Computed values

Compound	System	Method	Remark	Result
R3m-phase InGaZnO4 doped on the Ga site at Sb/(Sb + Ga) = 11.1 at.% (1.4×10²¹ Sb atoms/cm³)	crystal with Ga and Zn in separate layers, periodic array of neutral dopants, at the undoped r2SCAN lattice, site symmetry m	DFT-r2SCAN	not checked against measurements; the cell's shape limits the site symmetry	mean Sb nearest-neighbour bond length 2.116 angstrom; shortest Sb nearest-neighbor distance 2.093 angstrom; largest distance from Sb to a nearest neighbor 2.158 angstrom; Sb offset from the regular lattice position 0.05 angstrom; ⟨d_NN⟩ of the replaced atom in the pure host 1.932 angstrom
SiGe (F-43m) with Sb on 3.7% of the Si sites (8.7×10²⁰ cm⁻³)	ordered alloy, periodic array of neutral dopants, at the undoped r2SCAN lattice, site symmetry -43m	DFT-r2SCAN	not checked against measurements	mean Sb nearest-neighbour bond length 2.603 angstrom; Sb offset from the regular lattice position 0.00 angstrom; ⟨d_NN⟩ of the replaced atom in the pure host 2.402 angstrom
InGaZnO4 (R3m) with Sb on 6.25% of the Ga sites (7.7×10²⁰ cm⁻³)	crystal with Ga and Zn in separate layers, periodic array of neutral dopants, at the undoped r2SCAN lattice, site symmetry 3m	DFT-r2SCAN	not checked against measurements	mean Sb nearest-neighbour bond length 2.116 angstrom; shortest Sb nearest-neighbor distance 2.100 angstrom; largest distance from Sb to a nearest neighbor 2.154 angstrom; Sb offset from the regular lattice position 0.04 angstrom; ⟨d_NN⟩ of the replaced atom in the pure host 1.932 angstrom